{"compound": "silanol-terminated SiO2 (α-cristobalite, (101) face) with 4.9 single ≡Si–OH sites per nm²", "system": "Al atom (bonded to 2 C and Cl, and to O of the surface) of intact adsorbed AlMe2Cl, coverage 0.61 per nm²", "method": "PBEsol ΔSCF on r2SCAN+rVV10 geometries", "remark": "not checked against measurements", "Al 2p3/2 XPS chemical shift vs. gas-phase Al(CH3)2Cl (its Al bonded to 2 C and Cl) [eV]": -1.25}
{"compound": "an interstitial O2 molecule in amorphous InGaZnO4 (cooled at 270 K/ps)", "system": "charge -2, as a peroxide ion, with O bonded to In at 2.21 Å, In at 2.25 Å, and O bonded to Zn at 1.90 Å, Ga at 2.05 Å", "method": "r²SCAN", "remark": "a learned potential made the glass", "bond length d(O-O) [angstrom]": 1.470, "harmonic wavenumber of the highest localised defect vibration (host immobilised) [cm⁻¹]": 862, "avg. Bader charge per atom of that O [e]": -0.69}